reaction H2* + I* → HI* + H* on Hf/N-terminated HfN(100) by harmonic transition-state theory on RPBE//rev-vdW-DF2 (remark: freeing the products takes more than this barrier; the path's real top is probably higher; only an estimate, as no saddle converged; a reactant or product has no intact minimum) -> log10(kf/s⁻¹) at 200 °C, per site at unit coverages -8.1, log10(kf/s⁻¹) at 300 °C, per site at unit coverages -4.7, log10(kf/s⁻¹) at 400 °C, per site at unit coverages -2.3
reaction NiCp(NO)* → Ni(Cp)* + NO* on Ni-terminated δ-Ni2Si(100) (axes b < a < c) precovered with 13.4 Si per nm², 1.05 nm² cell by harmonic transition-state theory on optB88-vdW//rev-vdW-DF2 (remark: the same calculation in rev-vdW-DF2 missed its lab check on clean surfaces' barriers; may be too fast, as any rise to the separated fragments isn't counted) -> log10 of the reaction probability per incident gas molecule at 300 °C 0.0
uncoated MgO(100) substrate, ordered monolayer of the carboxylic acid C13H26O2 (R-COOH → RCOO* + H*, R = dodecyl, H* on a surface anion) by BEEF-vdW on rev-vdW-DF2 geometries (remark: not checked against measurements; a small difference, which magnifies errors) -> ΔE per added molecule (3.25 → 3.79 molecules/nm², ΔE < 0 favorable) -2.4 eV, ΔE per added molecule (3.79 → 4.55 molecules/nm², ΔE < 0 favorable) -2.5 eV
amorphous mixed oxide of indium, gallium and zinc in the atomic proportions 1:2:1, O atom (neighbours Ga at 1.91 Å (which has 5 O), Ga at 1.97 Å (5 O), Ga at 1.97 Å (6 O); 2.43 Å from the defect) at interstitial H (charge -1; as H on metal; nearest metals Zn at 1.6 Å, Ga at 1.8 Å, Ga at 2.6 Å, Ga at 3.2 Å and In at 3.2 Å) by LAK on r2SCAN geometries (remark: such values missed their lab check; a learned potential made the glass; usually not the lowest form at this charge; includes a lasting rearrangement of the glass) -> ¹⁷O QCC (C_Q) 4.30 MHz, quadrupolar asymmetry 0.26
amorphous indium-zinc oxide (1:1 In:Zn), O atom (bonded to 3 In; to 4 In without the defect; 3.91 Å from the defect) at an O vacancy holding two H (charge +2; as one H on metal and a hydroxyl; the missing O was bonded to 2 In and 2 Zn; nearest metals Zn at 1.9 Å, In at 2.1 Å, Zn at 2.6 Å, In at 3.0 Å and In at 3.6 Å) by DFT (r2SCAN) (remark: not checked against measurements; a learned potential made the glass; without the cell's charged background, about 0.2 eV higher per unit of positive charge; with the core hole its sign may differ) -> O 1s binding energy shift in the initial-state approximation, relative to the O mean in the pristine film -0.18 eV, defect-induced initial-state shift in the O 1s binding energy of the same atom -0.10 eV
O-capped TiN(111), 1 ML O at next-layer N sites, H on one O in three, gain peak (mostly the antisymmetric C-H stretch of CH3 bonded to Si) in the infrared difference spectrum (after less before, reacting groups only, field normal to the surface, 20 cm-1 line width) of the step O-H* + SiMe3(NMe2) → O-SiMe3* + HNMe2, 0.9 nm² cell by r2SCAN+rVV10 (remark: such values missed their lab check in r2SCAN+rVV10; an idealized termination; the product may have lower forms) -> ω_harm 3097 1/cm
AlAs (F-43m) with 6.25% of the As atoms replaced by Ge (1.4×10²¹ cm⁻³), periodic array of neutral dopants, at the undoped r2SCAN lattice, no spin-orbit coupling by TASK on r2SCAN geometries (remark: not checked against measurements) -> rms hole–impurity matrix element times supercell volume at momentum transfer 0.78 Å⁻¹, 0.18 eV from the band edge 150 eV Å³
BCl3 adsorbed on bare Au(111), coverage 0.86 per nm², intact by r2SCAN+rVV10 (remark: the real surface's reconstruction is left out) -> shortest adsorbate-surface Cl(ads)···Au(surf) contact (non-bonded) 3.34 Å, largest B-Cl bond length change, adsorbed minus free molecule 0.003 Å
GaAs (gallium arsenide), complex formed by a tin-on-gallium substitution and a nitrogen-on-arsenic substitution (Sn_{Ga}–N_{As}), charge 0, spin 1/2, about C3v symmetry, nucleus: Ga with 4 As at 2.46 Å, 10.39 Å from the atom with the most spin, mean of 3 alike by DD-PBE0 on HSE06 geometries (remark: a mean over unlike nuclei or directions) -> net unpaired spin inside the atomic Voronoi polyhedron 0.007 electrons
monoclinic (P21/c) Hf0.5Zr0.5O2 with Mg on 6.25% of the cation sites and compensating vacancies on 3.12% of the O sites, clamped to the polar phase's (111) plane at -2% biaxial strain, in its own lowest orientation, one quasi-random Hf15Zr15Mg2O62 cell by HSE06 on r2SCAN+rVV10 geometries (remark: not checked against measurements; the monoclinic phase is strongly distorted) -> ΔE_HOMO relative to the polar Pca2_1 film, aligned at the anions -0.12 eV, conduction band edge relative to that of the polar Pca21 film, with levels aligned at the anions -0.06 eV
Si-site vacancy close to the SiO2/Si0.5Ge0.5(001) interface with relaxed Si0.5Ge0.5, 3.3 Å into the Si0.5Ge0.5 from interface 2, at a site bonded to 2 Ge + 2 Si by DFT (r2SCAN) (remark: one site in one model; a nearby site is lower; a lower state of another sort isn't counted; includes a wider rearrangement of the stack; the same calculation in HSE06 missed its lab check) -> effective correlation energy U_eff at charge state +1 0.63 eV, effective correlation energy U_eff at charge state 0 0.30 eV, effective correlation energy U_eff at charge state -1 0.50 eV
chemisorbed I atom on cyclopentadienyl-modified Ru(0001) (1.9 ligands/nm²), 1.59 nm² cell by r2SCAN+rVV10//rev-vdW-DF2 (remark: the same calculation in rev-vdW-DF2 missed its lab check on clean surfaces; the clean surface's cell may differ in width) -> change in adsorbate binding energy from the clean surface (positive = weakened, negative = strengthened) 0.16 eV
oxidative attack of HO2⁻ on the Si–Si bond of the SiH2(SiH3)–SiH3 cluster model of Si in water, 6 further explicit waters, etchant at 1 mol/L, multistep oxidation by ωB97M-V/C-PCM//B3LYP-D4 (remark: this method missed its lab check) -> overall free-energy barrier ΔG‡ (25 °C, largest climb from the reactants or any earlier minimum) 55.3 kJ mol⁻¹, log10(k_Eyring/s⁻¹) per bond at 25 °C with 1 mol/L etchant 3.1
Nb_Al in an amorphous-Al2O3 stack between TiN(001) electrodes carrying 5.2×10¹⁴ additional O per cm², 2.2 Å from the electrode's outer plane at interface 1, at a site bonded to 1 N + 5 O, 8.6×10¹³ per cm² by DFT (PBEsol) (remark: one site in one model) -> Bader electrons gained by the electrode from the defect 0.60, Bader partial charge of Nb 2.65 e
amorphous indium-gallium oxide (1:1 In:Ga), O atom (neighbours Ga at 1.82 Å (which has 4 O), Ga at 2.08 Å (4 O), In at 2.15 Å (6 O), In at 2.27 Å (6 O); 2.36 Å from the defect) at an O vacancy (charge 0; the missing O was bonded to 1 In and 2 Ga; nearest metals In at 1.5 Å, Ga at 1.8 Å, Ga at 2.5 Å, Ga at 3.0 Å and Ga at 3.6 Å), 1 eV broadening, energy scale calibrated to ZnO's measured peak by LAK with a full core hole on r2SCAN geometries (remark: not checked against measurements; a learned potential made the glass) -> cross section at the 1st of 4 maxima in the O K-edge NEXAFS spectrum 1.11 Mb, cross section at the 2nd of 4 maxima in the O K-edge NEXAFS 0.53 Mb, O K-edge XAS peak height (absolute cross section, 3rd of 4 peaks) 0.56 Mb, O K-edge XAS peak cross-section (peak 4 of 4) 0.45 Mb
wurtzite GaN with Gd on 33.3% of the cation sites, (0001) film at +2% biaxial strain, one quasi-random Ga32Gd16N48 cell, uniform polarization reversal through the layered hexagonal structure by DFT-LDA (remark: the same calculation in r2SCAN+rVV10 missed its lab check; real films switch at far lower fields) -> intrinsic switching field from the maximum slope of the energy path, forward 25.0 MV/cm, intrinsic coercive field from max. dE/dP along the path, backward switching 25.2 MV/cm
InP (indium phosphide), complex formed by an oxygen-on-phosphorus substitution and a beryllium-on-indium substitution (O_{P}–Be_{In}), charge 0, C3v symmetry, local vibrational mode: the 3rd highest of 8 by DFT (r2SCAN) (remark: less sure, as it changed much with one k-point; may lie within the host's longitudinal optical band) -> fractional contribution of the defect's beryllium atom to the kinetic energy of the mode 0.54, fraction of the mode's kinetic energy on a P atom 2.17 Å from the defect's Be atom (largest fraction among 3 such atoms) 0.11, 2nd largest fractional contribution to the mode kinetic energy among the 3 P neighbours 2.17 Å away from the Be of the defect 0.10, fraction of the mode's kinetic energy on a P atom 2.17 Å from the defect's Be atom (3rd largest fraction among 3 such atoms) 0.10, tilt of the defect Be atom's oscillation direction away from ⟨111⟩ 0 degrees
4-layer WSe2 homostructure with AbA CaC AcA CbC interlayer registry, sites lettered from the bottom, anions in capitals by rev-vdW-DF2 (remark: not checked against measurements; sensitive to the choice of valence shells) -> areal binding energy per interlayer interface 22.65 meV/Å^2
ferroelectric Pca2_1 HfO2(111) film sandwiched between Ru(0001) electrodes under short-circuit conditions, 6 cation planes thick, hcp Ru strained to fit the film, abrupt single-domain model, polarization counted from cubic fluorite, with 1/2 O removed and 1/2 N added for each outermost cation at its top interface, at the bottom electrode by PBEsol with a finer k-mesh on r2SCAN+rVV10 geometries (remark: the same calculation in r2SCAN+rVV10 missed its lab check; includes any change in the interface's bonding) -> ΔφBn on switching P from pointing toward the electrode to pointing away from it -0.28 eV
diamond (110) face with all other surface sites capped by H atoms, reaction SiH2(g) → SiH2* (addition to dangling bonds; the Si atom bridges the two sites) at two bonded surface atoms (bare C and bare C), 1.07 nm² cell by rev-vdW-DF2//r2SCAN+rVV10 (remark: not checked against measurements; a structure isn't fully relaxed) -> energy of the product relative to the separated reactants -3.02 eV
IrSi (iridium monosilicide) (Pnma), vanadium-on-silicon substitution, rich limits set by the pure elements or spontaneous vacancies, ignoring other compounds by DFT (r2SCAN) (remark: not checked against measurements) -> defect formation energy of dissolved V, Ir-rich chemical potentials, bulk V reference -0.17 eV, defect formation energy of dissolved V, Si-rich chemical potentials, bulk V reference 1.29 eV
wurtzite GaN (P63mc), F on N's site next to F on N's site, charge +1, spin 1/2, about C1 symmetry, nucleus: Ga with 3 N at 1.95 to 1.99 Å, with the most spin by DD-PBE0 on HSE06 geometries (remark: this charge is never the stable one) -> ⁶⁹Ga quadrupolar coupling constant CQ 23.8 MHz, net unpaired spin inside the atomic Voronoi polyhedron 0.216 electrons
Si(100)-(2×1), with one H on each dimer atom, Sb atom (in C4H10O2Sb; bonded to 2 O, and to Si of the surface) of the adsorbed product of the step Si-H* + Sb(OEt)3 → Si-Sb(OEt)2* + EtOH, coverage 0.85 per nm² by r2SCAN ΔSCF on r2SCAN+rVV10 geometries (remark: not checked against measurements; the product may have lower forms; less sure, as electrons probably drifted into a level that the hole pulls down) -> core-level Sb 3d5/2 binding-energy shift (relative to Sb bonded to 3 O in gaseous Sb(OEt)3) -2.00 eV, final-state (screening) part of the Sb 3d5/2 shift (relative to Sb bonded to 3 O in gaseous Sb(OEt)3) -2.00 eV
VSi2 (P6222), P trapped at a vacancy of Si, P next to 5 V and 9 Si, including the vacancy's formation, P taken from PH3 with release of H2, removed Si referred to the pure element by DFT (r2SCAN) (remark: not checked against measurements) -> dissolution energy neglecting zero-point vibrations -0.07 eV, dissolution energy including zero-point vibrational energy -0.25 eV
a single Zr adatom at a close-packed step of W(110) by transition-state theory on RPBE with r2SCAN+rVV10's prefactor (remark: the same calculation in r2SCAN+rVV10 missed its lab check on barriers; the prefactor is assumed, and may be tenfold off) -> step-edge exchange rate per path for adatom descent at 25 °C 1.1e-15 s⁻¹, step-edge exchange rate per path for adatom descent at 100 °C 3.3e-10 s⁻¹, step-edge exchange rate per path for adatom descent at 250 °C 0.00057 s⁻¹, step-edge exchange rate per path for adatom descent at 400 °C 1.6 s⁻¹
InN(10-10) surface without adsorbates, neutral S atom on N's site, 1.61 nm² cell by HSE06-D3(BJ)//r2SCAN+rVV10 (remark: r2SCAN+rVV10 missed its lab check; its electronic state is in doubt; may include the trapping of the dopant's carrier) -> E_seg (layer 6 → top layer), negative if favorable -1.52 eV, segregation energy from the 6th to the 2nd atomic layer, negative if favorable 0.15 eV, segregation energy from the sixth atomic layer to the third atomic layer, negative if favourable -0.48 eV, segregation energy from layer 6 to layer 4, negative if favorable 0.03 eV
dissociation of adsorbed CH3CH2I into adsorbed CH3CHI and H on F-precovered Mo(110) (10.7 F atoms per nm²), 1.12 nm² cell by rev-vdW-DF2 (remark: this method missed its lab check on clean surfaces' barriers; the layer has a lower arrangement that the search missed; the layer rearranges into a higher form than its reference, and a lower one may exist; any barrier to entering the layer is left out) -> TS energy vs. gas-phase reactant 0.21 eV
organosilicate glass (SiCOH) with CH3/Si = 1 (Si22C22O33H66 model), reaction Si-O + H2S → Si-SH + H-O of one molecule with one Si-O bond, at one 1.64 Å bond picked for a low transition state, with the attacked Si bonded to 3 O and 1 C, and the leaving O to 2 Si at an angle of 127° to the bond by PBE0-D3(BJ) on r2SCAN+rVV10 geometries (remark: barely checked against measurements; the glass is a bond-switching model; probably about 0.2 eV too low, to judge by coupled cluster on molecules) -> transition-state energy relative to the gas-phase molecule and pristine glass 1.27 eV, Ea (from the molecule's lowest state next to the bond) 1.74 eV
Si2N2O (Cmc21), Al on Si's site next to B on Si's site, charge 0, spin 1, about C1 symmetry, nucleus: Si with 1 O at 1.62 Å and 3 N at 1.66 to 1.82 Å, 3.23 Å from the atom with the most spin by DD-PBE0 on HSE06 geometries (remark: the isotropic part lacks core polarization) -> isotropic HFCC of ²⁹Si 13.7 MHz, anisotropic ²⁹Si hyperfine constant b (A∥ = a + 2b) -0.35 MHz
gaseous 4-NCC6H4NH2, name: 4-aminobenzonitrile by G0W0@ωB97X-D3(BJ)//ωB97X-D3(BJ) (remark: not checked against measurements) -> negative of the energy of occupied level 15 relative to vacuum, counted from the highest, degenerate levels grouped 20.6 eV, negative of the energy of occupied level 16 relative to vacuum, counted from the highest, degenerate levels grouped 20.8 eV, negative of the energy of occupied level 17 relative to vacuum, counted from the highest, degenerate levels grouped 24.1 eV, negative of the energy of occupied level 18 relative to vacuum, counted from the highest, degenerate levels grouped 26.7 eV, negative of the energy of occupied level 19 relative to vacuum, counted from the highest, degenerate levels grouped 27.9 eV, negative of the energy of occupied level 20 relative to vacuum, counted from the highest, degenerate levels grouped 29.2 eV
amorphous indium-zinc oxide (1:5 In:Zn), Zn atom (bonded to 4 O; 2.43 Å from the defect) at interstitial H (charge +1; as a hydroxyl; nearest metals Zn at 2.3 Å, Zn at 2.4 Å, In at 2.5 Å, In at 2.7 Å and Zn at 2.9 Å) by HSE06 on r2SCAN geometries (remark: such values missed their lab check; a learned potential made the glass) -> ⁶⁷Zn NQCC (C_Q) -18.0 MHz
AlHCl2(ads) → AlCl2(ads) + H(ads) on the Co(0001) surface by harmonic transition-state theory on optB88-vdW//rev-vdW-DF2 (remark: the same calculation in rev-vdW-DF2 missed its lab check on barriers; a bond is so stretched that an adsorbate may be little more than its pieces; no saddle, as the path falls straight to the products) -> log10 k_fwd (s⁻¹) at 200 °C 12.5, log10 k_fwd (s⁻¹) at 300 °C 12.4, log10 k_fwd (s⁻¹) at 400 °C 12.3